Q: What does PBE0-D3(BJ)//ωB97X-D3(BJ) give for dissociative electron capture by gaseous TaHCl to give TaCl + H⁻ (remark: not checked against measurements; includes a large, rough spin-orbit shift; a ground state's spin is unsure)?
A: The 0 K thermochemical threshold energy is 2.43 eV.

Task: estimate the PBEsol ΔSCF on r2SCAN geometries result for substitutional Y (Y_{Si}) in diamond cubic Si (charge +1, atom: Si with 3 Si at 2.35 to 2.36 Å and 1 Y at 2.86 Å, 2.9 Å from the defect) (remark: such values missed their lab check; one k-point can split like atoms by about 0.3 eV; the frozen core may make Si's shifts 10 to 20% too large).
Answer: binding-energy shift of the Si 2p photoemission peak from its position in the defect-free material -0.44 eV

Task: estimate the detailed balance with unit sticking on optB88-vdW//rev-vdW-DF2 result for CH3CCH/RuAl(100) (Al-terminated) (remark: the same calculation in rev-vdW-DF2 missed its lab check on binding energies; the program warned about an electronic state).
Answer: log₁₀ of the desorption rate coefficient in s⁻¹ at 200 °C -1.2, log₁₀ of the desorption rate coefficient in s⁻¹ at 300 °C 1.9 and log₁₀ of the desorption rate coefficient in s⁻¹ at 400 °C 4.1

Q: What does GGA-PBEsol give for the band of the O-C stretch of CH3 bonded to O (one mode per cell) at the reacting site after the step N-H* + Hf(MeCp)2Me(OMe) → N-Hf(MeCp)2(OMe)* + CH4 on β-Si3N4(0001) with 6.0 NH2 and 6.0 NH per nm² (1.5 nm² cell) (remark: such values missed their lab check in r2SCAN+rVV10; the product may have lower forms)?
A: The harmonic frequency is 1153 cm⁻¹.

Q: What does r2SCAN+rVV10 give for polar orthorhombic (Pca21) Hf0.5Zr0.5O2 with Ti on 6.25% of the cation sites ((111) film at +1% biaxial strain, one quasi-random Hf15Zr15Ti2O64 cell, uniform polarization reversal with the polar and spacer layers swapping roles) (remark: not checked against measurements; another path to the same state is lower)?
A: The polarization reversal barrier is 64.7 meV per formula unit.

Task: estimate the r²SCAN result for an O atom (bonded to 1 In and 3 Zn; 2.99 Å from the defect) at an O vacancy (charge 0; the missing O was bonded to 4 Zn; nearest metals Zn at 1.5 Å, Zn at 1.8 Å, Zn at 1.9 Å, Zn at 3.2 Å and Zn at 3.3 Å) in amorphous In-Ga-Zn oxide (In:Ga:Zn = 1:1:4) (remark: not checked against measurements; a learned potential made the glass; with the core hole its sign may differ).
Answer: initial-state chemical shift of the O 1s binding energy from its mean in the defect-free film 0.24 eV and defect-induced initial-state shift in the O 1s binding energy of the same atom 0.16 eV

Task: estimate the r2SCAN+rVV10//rev-vdW-DF2 result for RhCl(PF3)2* + SiH3* → Rh(PF3)2* + SiH3Cl* on Si-terminated RhSi(011) (MnP-type, b < a < c) (remark: this method puts whole depositions too far uphill).
Answer: reaction energy for separately adsorbed reactants and products 0.65 eV

Q: What does GGA-PBEsol give for In at the fcc Cu Σ17(410)[001] symmetric tilt grain boundary (0.79 nm² per solute atom) (remark: only its sign in r2SCAN was checked against measurements)?
A: The solute-induced change in the work of separation per solute atom in the Rice-Wang model, lowest-energy site on either fracture surface (negative = embrittling) is -0.17 eV.

Q: What does HSE06 (relaxed in HSE06) give for O-vacancy defect in low-density a-InGaZnO4 (5.53 g cm⁻³) (N = 168 atoms, sample 4) (remark: a learned potential made the glass; not checked against measurements; the RPA puts such levels lower in energy; corrected for the glass's own relaxation)?
A: The depth of the thermodynamic transition level ε(+2/0) below the CBM, using the most stable site for each charge is 0.24 eV.

Task: estimate the ωB97M-V/SMD//B3LYP-D4 result for the first intermediate in the aqueous oxidation of the Si-As bond of SiH2(OH)-AsH2 (a cluster model of arsenic-doped silicon) by peracetic acid (3 further explicit waters, etchant at 1 mol/L, multistep oxidation; at this point: with the bond whole after the oxidant has split).
Answer: Wiberg bond order between the central Si and the leaving As 0.78, IAO charge on the central Si atom 1.03 e and leaving-arsenic IAO charge 0.91 e

Q: What does rev-vdW-DF2//r2SCAN+rVV10 give for the reaction NH3(g) → N(surface) + 3/2 H2(g) on Ni(100) slab, initially bare, with N surface coverage of 16.7 atoms per square nanometre (0.96 nm² supercell) (remark: r2SCAN+rVV10 missed its lab check; a rebuilt layer, which a real surface needn't reach; its electronic state is in doubt)?
A: The mean ΔE_rxn from zero up to this coverage is 0.48 eV.

Q: What does r2SCAN+rVV10 give for an inhibitor layer of imidazole (bound by imidazole → C3H3N2* + ½ H2) on pristine (100) surface of TiN (surface cell area 1.78 nm²) (remark: this method missed its lab check on layers' densities and losses)?
A: The ΔE_rxn per added molecule, 3.9 → 4.5 nm⁻² is -0.14 eV.

Q: What does HSE06 on r2SCAN geometries give for an interstitial Ru in porous organosilicate glass (SiCOH) (methyl:Si ratio 2:3) (charge q = +1, EF − E_VBM = Eg/2, mean of the per-cell minimum-energy sites) (remark: not checked against measurements; the glass is a bond-switching model)?
A: The insertion energy relative to an isolated Ru atom is -1.26 eV.

Q: What does r2SCAN+rVV10 give for wurtzite-structure AlN containing 8.33 at.% magnesium and 8.33 at.% germanium relative to total cations (fully relaxed Al40Mg4Ge4N48 supercell, one special quasi-random structure)?
A: The mean qB(Al) is 2.50 e, the mean qB(Mg) is 1.69 e, the mean qB(Ge) is 2.07 e and the mean qB(N) is -2.40 e.

Task: estimate the r2SCAN+rVV10 result for acetic acid adsorbed on bare bixbyite In2O3(111) (intact molecule, surface coverage 0.56 nm^-2) (remark: at best metastable, as a reacted form is lower in r2SCAN+rVV10).
Answer: shortest bond from adsorbate O to surface In 2.10 angstrom, shortest bond from adsorbate C to surface O 1.49 angstrom, shortest H-bond length, O-H···O, measured from the adsorbate's H to the acceptor O 2.18 angstrom, largest C-O bond length change upon adsorption 0.161 angstrom, largest adsorption-induced change in C-C bond length 0.019 angstrom and largest C-H bond length change upon adsorption 0.006 angstrom

Q: What does rev-vdW-DF2//r2SCAN+rVV10 give for the reaction Mn* + 2 Cl* + NH3(g) → Mn vacancy + MnCl2(NH3)(g) at a top Mn atom (originally bonded to 5 Cl) on (10-14) MnCl2 surface (1.58 nm² supercell) (remark: not checked against measurements)?
A: The net reaction energy per atom removed is 1.34 eV.

Q: What does LAK on r2SCAN geometries give for a Ga atom (neighbours O at 1.85, 1.85, 1.88 and 1.90 Å; nearest metal Ga at 3.00 Å; 2.34 Å from the defect) at an O vacancy holding one H (charge 0; as H on metal; the missing O was bonded to 1 In and 3 Ga; nearest metals Ga at 1.9 Å, Ga at 2.1 Å, In at 2.3 Å, Ga at 2.3 Å and In at 3.5 Å) in a-InGaO (In:Ga = 1:5) (remark: not checked against measurements; a learned potential made the glass; it may ionize in a larger cell; the isotropic part lacks core polarization; this form is never the stable one in HSE06)?
A: The ⁶⁹Ga Fermi-contact hyperfine constant is 64.3 MHz, the smallest-magnitude principal component of the ⁶⁹Ga HFC tensor is 59.1 MHz, the intermediate-magnitude principal component of the gallium-69 hyperfine interaction is 59.5 MHz and the largest-magnitude principal value of the ⁶⁹Ga hyperfine tensor is 74.3 MHz.

Task: estimate the GGA-PBEsol result for D022 Al3Ti (TiAl3 prototype, Pearson symbol tI8).
Answer: length of lattice vector a 3.8157 angstrom and c-axis lattice parameter 8.5505 angstrom
When it is measured, a = 3.83, c = 8.57 Å (D022).

Q: What does scalar-relativistic Hartree-Fock give for an isolated system of one neutral hydrogen atom and one neutral mercury atom (lowest state found, classical two-body scattering using the repulsive portion of V(R), COM collision energy) (remark: not checked against measurements)?
A: The elastic momentum-transfer cross section Qm at 100 eV is 1.23 Å², the elastic momentum-transfer cross section Qm at 300 eV is 0.613 Å², the elastic momentum-transfer cross section Qm at 1000 eV is 0.239 Å² and the elastic momentum-transfer cross section Qm at 3000 eV is 0.0877 Å².

Q: What does rev-vdW-DF2 on r2SCAN+rVV10 geometries give for the reaction Si-O + H2O → Si-OH + H-O of one molecule with one Si-O bond in borosilicate glass with four B to 15 Si (modelled as Si30B8O72) (lowest found in a search over such bonds) (remark: barely checked against measurements; the glass is a bond-switching model; probably about 0.2 eV too low, to judge by coupled cluster on molecules)?
A: The ETS (vs. free gas + empty glass) is 0.42 eV.

Q: What does r2SCAN-D4//ωB97X-D3(BJ) give for the gas-phase dissociation TiCl4(OMe2) → TiCl4 + Me2O (remark: not checked against measurements)?
A: The 0 K bond dissociation energy is 0.38 eV.

Q: What does r²SCAN give for interstitial B at the metastable form of the coincidence interface of Si-terminated NiSi2(111) with O-terminated α-quartz SiO2(0001) (one solute atom per 0.88 nm², matched at 7:4 surface cells, rotated by 19.1°, SiO2 strained by 2.4% and 2.4%) (remark: not checked against measurements; an idealized interface, with no sites tried inside the SiO2; the partner has distorted; the clean interface may be only metastable)?
A: The minimum segregation energy over all sites, referenced to an interstitial site in bulk NiSi2 (negative = attractive) is -3.41 eV.

Task: estimate the ωB97M-V//ωB97X-D3(BJ) result for gaseous YCl2(NHMe2) (name: dichloro(dimethylamine)yttrium) (remark: not checked against measurements).
Answer: AEA 0.76 eV

Q: What does r2SCAN+rVV10 give for S vacancy in freestanding monolayer 2H-WS2?
A: The stable defect charge q (EF = midgap) is 0.00 e.